Computed values

At the r²SCAN level, CoLa₈PdPt₂ (P2/m) shows an average spin moment m_s per Co site including the moments it induces of 0.64 μ_B. At the r2SCAN+U level, F₆In₂NaV (R3̄m) shows an average spin moment m_s per V site including the moments it induces of 2 μ_B. According to r2SCAN+U+rVV10, K2LiTiBr6 (P21/c) has an average spin moment m_s per Ti site including the moments it induces of 1 μ_B. According to r2SCAN+U, C₂K₂NiO₆ (R3̄m) has an average spin moment m_s per Ni site including the moments it induces of 2 μ_B. At the r2SCAN+U level, CaMnO₆SrW (F4̄3m) shows an average spin moment m_s per Mn site including the moments it induces of 5 μ_B. According to r²SCAN, Ag₂Cl₂F₄Ir (P1̄) has an average spin moment m_s per Ir site including the moments it induces of 1 μ_B. At the r²SCAN level, B₂Co₃Er (P6/mmm) shows an average spin moment m_s per Co site including the moments it induces of 0.37 μ_B. At the r²SCAN level, Ca₃LiO₆Ru (R3̄c) shows an average spin moment m_s per Ru site including the moments it induces of 2.92 μ_B.